r2SCAN+SOC run on VMoCo8 (P4/m) (remark: doubtful) finished: total magnetic moment per atom = 1.18 μ_B/atom
r²SCAN run on YReFe4 (F-43m) finished: ρ_calc = 9.537 g/cc, mean nearest-neighbor separation = 2.619 Å, lattice constant a = 7.028 Å, average nearest-neighbor distance at the 6-coordinate Fe site = 2.485 Å
GGA-PBEsol run on Ba2ZrBiO6 (P2_1/c) finished: computed E_gap = 0.00 eV
LDA run on α-Ta2C (P-3m1), -4.5% biaxial strain in the (10-10) plane, other dimensions held finished: DOS within ~0.2 eV of E_F = 0.269 states/eV per atom
GGA-PBEsol run on beta-cobalt metal, noncollinear tetrahedral spin configuration finished: mean nearest-neighbor separation = 2.447 Å
HSE run on MgLuCu2 (Cmcm) finished: DOS within ~0.2 eV of E_F = 0.438 states/eV per atom, ΔE (vs. Fm-3m phase) = 43.99 meV atom⁻¹
SCAN+rVV10 run on SrMnWO6 (P312) finished: computed E_gap = 2.69 eV
SG4 run on Ba3ZnSe4 (R-3c) finished: CBM effective mass = 0.80 m_0
PET-MAD-S 1.6 (machine-learned potential) run on In5P4Sb (I-4m2) finished: volume per atom = 27.4 Å^3/atom
r2SCAN+D3(BJ) run on HfZr2STe5 (Cm), -0.5% (001) biaxial strain finished: DOS within ~0.2 eV of E_F = 0.177 states/eV per atom, energy difference ΔE with respect to the unstrained lattice = 0.306 meV atom⁻¹, average in-plane stress (tensile positive) = -0.263 GPa
r²SCAN run on Ba2SiGeTe6 (P-1), 0% unlike-species pairs, P-1 ordering finished: ΔE_f = -0.86 eV per atom
GGA-PBEsol run on Os2Al3Ga (C2) finished: volume per atom = 13.9 Å^3/atom
GGA-PBEsol run on Zn7HgSe7Te (P3m1), uniaxial strain ε = -1% along [0001] (remark: doubtful: the gap is so narrow that the bands may be inverted) finished: CBM effective mass = 0.06 m_0
mBEEF run on CsCl-type neptunium monoarsenide finished: DOS within ~0.2 eV of E_F = 2.245 states/eV per atom, average Fermi velocity = 1.111 10⁵ m/s, spin polarization P close to the Fermi level = 98.54 %, maximum atom-resolved spin moment = 3.980 μ_B [lab value: NpAs (NaCl type, Fm-3m): ordered moment 2.5 μB (single crystal, for Np, field-induced ferromagnetic state at 50 kOe, neutron diffraction)]
r²SCAN run on Ta2Co2SiGe (Pm) finished: volume per atom = 14.2 Å^3/atom
PET-OMat-S (machine-learned potential) run on Cu3Au-type Mn3Ge, -0.8% (111) biaxial strain finished: energy difference ΔE with respect to the unstrained lattice = 1.799 meV atom⁻¹, average in-plane stress (tensile positive) = -2.946 GPa